Calculated properties

crystal; space group; system; theory; remark; result; measured
Pb1 S4 Sn1 Zn2; P2/m; -; DFT-PBEsol; -; elastic Debye temperature 244.8 K; -
Nb5 Ru1; Cmmm; -; DFT-r2SCAN; -; formation energy -0.18 eV per atom; -
ordered Hf0.5Zr0.5Si2C3; Cm; -; PET-MAD-S 1.6 (machine-learned potential); -; formation energy -0.18 eV per atom; -
trigonal Se; -; +1.6% biaxial strain in the (11-20) plane, other dimensions held; r²SCAN+rVV10; -; "energy relative to the unstrained cell 2.935 meV/atom; mean in-plane stress, positive in tension 1.189 GPa"; -
As1 C2 Si1 Ti4; P-6m2; -; DFT (LDA); -; density of states within about 0.2 eV of the Fermi level 0.444 states/eV per atom; -
Mg4STe3; R3m; -; DFT-r2SCAN; -; calculated band gap 2.43 eV; -
Lu1 N6 Sc5; P-3m1; -; DFT (LDA); -; density of states within about 0.4 eV of the Fermi level 0.050 states/eV per atom; -
Ga3 Sb3 Se2 Te4; P-1; -; DFT-r2SCAN; -; bulk modulus 37 GPa; -
Bi1 La2 O2; I4/mmm; +1.6% biaxial strain in the (001) plane; DFT-r2SCAN; -; volume 24.2 Å³ per atom; -
LaCuAl2Ga; I4mm; -3% biaxial strain in the (001) plane; MACE-MPA-0 (machine-learned potential); -; lowest optical phonon at the zone centre (negative if imaginary) 109.9 cm⁻¹; -
BaYAu2; P4/mmm; -; AM05; doubtful; density of states within about 0.2 eV of the Fermi level 0.765 states/eV per atom; -
Ge1 N4 Sc2 Zn1; I-4; +2.4% biaxial strain in the (110) plane, other dimensions held; r²SCAN+D3(BJ)-ATM; -; "mean electronic relative permittivity 6.135; long-wavelength refractive index (mean over directions) 2.477"; -
Ir1 Sr1 Zn1; P-6m2; -; HSEsol; -; lowest optical phonon at the zone centre (negative if imaginary) 104.0 cm⁻¹; -
B1 Br2 Mg1 Na1 O3 Zn1; R3; -; DFT-PBEsol; -; "elastic constant C33 33.79 GPa; elastic constant C44 5.75 GPa; Poisson's ratio (Hill average) 0.332; longitudinal speed of sound in a polycrystal 4.210 km/s; transverse speed of sound in a polycrystal 2.113 km/s; elastic Debye temperature 255.6 K"; -
B1 Co1; P63/mmc; on the lattice of IrB; DFT (LDA); -; calculated band gap 0.00 eV; unstrained B1 Co1 (Pnma): band gap = 0 eV (a metal, no gap)
Au2 Ni1 Pt1; P2/m; -; DFT-r2SCAN; -; "density 17.37 g/cm³; mean distance to the nearest neighbour 2.780 Å; mean distance from Pt to its 12 nearest neighbours 2.798 Å; mean distance from Ni to its 12 nearest neighbours 2.798 Å"; -
Ba1 Cd1 Li2 Sb2; C2/m; -; PET-OMAD-S+D3(BJ) (machine-learned potential); without LO-TO splitting; highest zone-center phonon 362 cm⁻¹; -
C1 Co1 N2; P63/mmc; -; DFT-HSE06; doubtful: the cells may be in different spin or electronic states, so their differences needn't come from the stated change; calculated band gap 0.00 eV; -
Cu3 Ti1; Pm-3m; -; TPSS; -; calculated band gap 0.00 eV; -
Li4PoTe; P4/mmm; -; vdW-DF-cx; -; energy of mixing from Li2Po and Li2Te in the Fm-3m structure 1.859 meV/atom; -
BeTe; P42/mnm; +2% uniaxial strain along [110]; GFN1-xTB (tight binding); -; "energy relative to the unstrained cell 3.150 meV/atom; uniaxial stress, positive in tension 2.234 GPa"; -
ordered VW0.5Mo0.5; Fm-3m; at 3 GPa; DFT-r2SCAN; without LO-TO splitting; highest zone-center phonon 299 cm⁻¹; -
ordered Sr2.5Ca0.5GeO; I4/mmm; -; DFT-r2SCAN; -; highest zone-centre vibration of the computed cell 372.1 cm⁻¹; -
ordered Mg0.75Cd0.25At2; I-42m; -; HSE06+D3; -; calculated band gap 2.74 eV; -